Computed values

Compound	Symmetry	Theory	Remark	Energy of mixing ΔE_mix (reference states: Sr3CaO4 and Sr3CaS4, both in space group Pm-3m) [meV atom⁻¹]
tetragonal Sr3CaS3O	P4/mmm	GGA-PBEsol	doubtful: the cell and its end members may not have kept one structure	166.2
Sr3CaSO3	Pm-3m	rSCAN	doubtful: the cell and its end members may not have kept one structure	281.2